crystal	space group	functional	reflectivity (450 nm) [%]	reflectivity (550 nm) [%]	reflectivity (633 nm) [%]	reflectivity (650 nm) [%]
Ni3RhZn4	Pmmm	r²SCAN	49	60	61	62
TiRu6Ga5	Cmmm	r²SCAN	48	43	36	36
ScRhAu2	I-4m2	r²SCAN	59	52	57	57
MoCr2	Fd-3m	r²SCAN	60	62	64	63
MgPd3Au3	P6_3/m	r²SCAN	54	59	62	63
Ni2ZnP2	C2/m	r²SCAN	47	48	50	50
LaMgAuSn	F-43m	r²SCAN	53	62	62	60
Zr2TiNbN	P4/mmm	r²SCAN	49	55	56	57
Ru2ZnSi	Cmcm	r²SCAN	52	56	59	60
Y2RuRh	P4/mmm	r²SCAN	37	44	50	52
Sc4Pd5Pt4	I4/m	r²SCAN	53	50	54	54
Y3Pd4Ga2	C2/m	r²SCAN	44	54	62	63
Mg5RhAu2In2	P4/mbm	r²SCAN	70	75	75	75
Y2ScZrP4	P2/m	r²SCAN	40	39	35	35
MgZr3Rh2	P4mm	r²SCAN	54	50	53	53
LaZn2As2	P-3m1	r²SCAN	44	41	39	36
ZrPdZn	P-62m	r²SCAN	53	56	59	58
YbRh	Pm-3m	r²SCAN	44	50	57	59
Gd2Co2Br	P-6m2	r²SCAN	45	43	42	41
YRhAl11	C2/m	r²SCAN	70	72	74	75
Pd3InO6	Cmmm	r²SCAN	38	41	38	38
YZrIr2Ga4	Amm2	r²SCAN	49	49	53	53
ScPd6Zn5	Cmmm	r²SCAN	50	51	56	58
TiMoAs4	Cm	r²SCAN	52	50	52	53
Ca5Au6	Immm	r²SCAN	48	44	44	43
Ca8CuIn2	C2/m	r²SCAN	54	55	59	60
Ba3Pd4In2	C2/m	r²SCAN	46	46	50	51
YSc3P4	Cmmm	r²SCAN	39	40	41	41
ScZrAu4	P4/mmm	r²SCAN	50	50	49	49
LaAu4Ga	Cmcm	r²SCAN	50	62	68	68
Sr2PtP	P2_1/m	r²SCAN+rVV10	33	42	44	44
RhIr8	I4/mmm	r²SCAN	76	74	75	75